{"compound": "methylated amorphous SiO2 with 2.8 Si-CH3/nm² and 1.4 OH/nm² (model of SiOCH)", "system": "reaction O-H* + AlEt3 → O-AlEt2* + C2H6 (AlEt3 = triethylaluminium), 1.45 nm² supercell, gas pressure 10 Pa", "method": "transition-state theory on ωB97M-V//r²SCAN+rVV10", "remark": "not checked against measurements; one patch of a glass that a learned potential made; the slab may have a lower form", "Arrhenius activation energy for desorption of the gaseous product at 250 °C [eV]": 0.39, "250 °C desorption rate constant of the gaseous product, as log10(k/s⁻¹)": 11.1}
{"compound": "OH-terminated amorphous Al2O3 (7.2 OH nm⁻²)", "system": "reaction O-H* + SiCl4 → O-SiCl3* + HCl, 1.11 nm² supercell, gas pressure 10 Pa", "method": "transition-state theory on ωB97M-V//r²SCAN+rVV10", "remark": "not checked against measurements; one patch of a glass that a learned potential made; other bonds change too; the slab has a lower form", "Arrhenius activation energy for desorption of the gaseous product at 250 °C [eV]": 0.34, "250 °C desorption rate constant of the gaseous product, as log10(k/s⁻¹)": 11.8}
{"compound": "a-Si3N4 with 4.3 NH2/nm² and 4.3 NH/nm²", "system": "reaction [C2H3O2]* + Mo(cht)(CO)3 → [C2H3O2]Mo(cht)(CO)2* + CO (Mo(cht)(CO)3 = tricarbonyl(cycloheptatriene)molybdenum) at a full inhibitor layer of acetic acid (bound by AcOH + NH2* → C2H3O2* + NH3; 4.3 per nm²), less one molecule per cell,, 1.16 nm² supercell, gas pressure 10 Pa", "method": "transition-state theory on r²SCAN+rVV10", "remark": "not checked against measurements; its edge-sharing tetrahedra may be unusually reactive; one patch of a glass that a learned potential made; the separated products may be too high; the slab has a lower form; with estimated vibrations", "Arrhenius activation energy for desorption of the gaseous product at 250 °C [eV]": 0.71, "log₁₀ of the Arrhenius prefactor for desorption of the gaseous reaction product, in s⁻¹, at 250 °C": 13.6, "250 °C desorption rate constant of the gaseous product, as log10(k/s⁻¹)": 6.8}
{"compound": "OH-terminated amorphous TiO2 (4.1 OH nm⁻²)", "system": "reaction O-H* + Hf(OtBu)4 → O-Hf(OtBu)3* + tBuOH (Hf(OtBu)4 = tetrakis(tert-butoxo)hafnium), 1.46 nm² supercell, gas pressure 10 Pa", "method": "transition-state theory on rev-vdW-DF2//r²SCAN+rVV10", "remark": "not checked against measurements; an upper limit; one patch of a glass that a learned potential made; the path is probably at a poor site", "Arrhenius activation energy for desorption of the gaseous product at 250 °C [eV]": 0.65, "250 °C desorption rate constant of the gaseous product, as log10(k/s⁻¹)": 12.2}
{"compound": "OH-terminated amorphous Ta2O5 (4.7 OH nm⁻²)", "system": "reaction Ru(dmbd)(CO)3 → Ru(dmbd)(CO)2* + CO (Ru(dmbd)(CO)3 = tricarbonyl(2,3-dimethylbutadiene)ruthenium), 1.27 nm² supercell, gas pressure 10 Pa", "method": "transition-state theory on optB88-vdW//r²SCAN+rVV10", "remark": "not checked against measurements; one patch of a glass that a learned potential made; other bonds change too; the slab has a lower form", "Arrhenius activation energy for desorption of the gaseous product at 250 °C [eV]": 0.23, "250 °C desorption rate constant of the gaseous product, as log10(k/s⁻¹)": 11.9}
{"compound": "OH-terminated amorphous HfO2 (6.7 OH nm⁻²)", "system": "reaction C4H10O3P* + H* → BuPO3H2 at a full inhibitor layer of butylphosphonic acid (bound by BuPO3H2 + OH* → PC4H10O3* + H2O; 3.3 per nm²), A = 1.19 nm² per cell", "method": "transition-state theory on rev-vdW-DF2//r²SCAN+rVV10", "remark": "r2SCAN+rVV10 missed its lab check on layers' densities and losses; one patch of a glass that a learned potential made; other bonds change too; with estimated vibrations", "Arrhenius activation energy for desorption of the gaseous product at 250 °C [eV]": 2.76, "250 °C desorption rate constant of the gaseous product, as log10(k/s⁻¹)": -5.6}
{"compound": "hydroxylated m-ZrO2(-111) surface (4.5 bridging OH/nm²)", "system": "reaction O-H* + Ru(EtCp)(NC4H4) → O-Ru(EtCp)* + pyrrole (Ru(EtCp)(NC4H4) = (ethylcyclopentadienyl)(pyrrolyl)ruthenium), 1.33 nm² supercell, gas pressure 10 Pa", "method": "transition-state theory on HSE06-D3(BJ)//r²SCAN+rVV10", "remark": "not checked against measurements", "Arrhenius activation energy for desorption of the gaseous product at 250 °C [eV]": 1.15, "250 °C desorption rate constant of the gaseous product, as log10(k/s⁻¹)": 5.5}